Calculated properties

* a-InGaZnO$_4$ (low density, 5.53 g/cc), Ga atom (bonded to 4 O; 2.61 Å from the defect) at interstitial H (charge -1; as a hydroxyl; nearest metals Zn at 2.4 Å, Ga at 2.4 Å, Ga at 2.5 Å, Ga at 2.6 Å and In at 2.7 Å): r2SCAN (remark: such values missed their lab check; a learned potential made the glass; metals trap two of the electrons, and in HSE06 such forms are almost never as stable as charge +1; includes a lasting rearrangement of the glass) ⁷¹Ga quadrupole coupling constant (C_Q) 16.8 MHz, quadrupolar asymmetry parameter η$_Q$ 0.49